Calculated properties

(100) tetragonal ScPtIn2 surface in I4/mmm, 6.7 Å film | DFT-LDA (remark: doubtful: it includes the strain energy of another functional's geometry) | surface formation energy 1.25 J/m^2
(110) orthorhombic GaAl2P3 surface in Cmc21, 7.6 Å film | GGA-PBEsol | surface formation energy 0.87 J/m^2